First-principles data

compound  symmetry  method  result
Al<sub>2</sub>NiMn  I4/mmm  r2SCAN  mean atomic volume 13 A^3/atom
SrBa<sub>2</sub>Si<sub>3</sub>O<sub>9</sub>  P-1  a learned potential, Reuss's bound at 300 K, on a structure that the potential relaxed and DFT didn't  MLIP-predicted bulk modulus (Reuss average) at 300 K 71.8 GPa